The reaction PH3(g) → PH2* + H* (dissociative adsorption) at the two atoms of one dimer (bare Si and bare Si) on clean Si(001)-2x1 (lateral cell area of 2.36 nm²) was studied in HSE06-D3(BJ)//r2SCAN+rVV10 (remark: not checked against measurements), where its reactant adsorption energy (negative if bound) equals -1.42 eV and its reaction energy with the separated reactants as the zero of energy, to the product equals -2.42 eV.
The reaction O-Hf(NEtMe)3* + iPrOH → O-Hf(NEtMe)2(OiPr)* + HNEtMe (co-reactant's ligand exchange; following O-H* + Hf(NEtMe)4 → O-Hf(NEtMe)3* + HNEtMe; the grafted Hf is bonded to one O and one OH of the surface) on α-cristobalite SiO2(101) with single silanols (one OH per surface Si) at 4.9 per nm² (lateral cell area of 1.63 nm²) was studied in RPBE//r2SCAN+rVV10 (remark: not checked against measurements), where its reactant adsorption energy (negative if bound) equals -0.16 eV, its reaction energy from separated reactants to separated products equals -0.99 eV, its E_rxn at the most stable site found (separated products vs. separated reactants) equals -0.96 eV, its reaction energy ΔE, separated reactants → adsorbed products (before desorption) equals -0.04 eV and its E_des (product) equals -0.95 eV.
Within r2SCAN+rVV10, the reaction Ga(CH3)3(g) → Ga(CH3)2* + CH3* (dissociative adsorption; Ga(CH3)2 goes to the Ge atom and CH3 to the Si atom) at neighbouring atoms of two dimers in one row (bare Si and bare Ge) on otherwise H-covered Si(001) with a (2×1) reconstruction (lateral cell area of 2.36 nm²) (remark: not checked against measurements) is found to have a reactant adsorption energy (negative if bound) of -0.77 eV and a reaction energy with the separated reactants as the zero of energy, to the product of -2.86 eV.
Within rev-vdW-DF2//r2SCAN+rVV10, the reaction N-H* + Mo(NtBu)2(NMe2)2 → N-Mo(NtBu)2(NMe2)* + HNMe2 (first ligand exchange) on β-Si3N4(0001), surface coverage 6.0 NH2 nm⁻² and 6.0 NH nm⁻² (lateral cell area of 1.50 nm²) (remark: not checked against measurements) is found to have a reactant adsorption energy (negative if bound) of -0.65 eV, a reaction energy from separated reactants to separated products of -0.52 eV and a reaction energy ΔE, separated reactants → adsorbed products (before desorption) of -0.26 eV.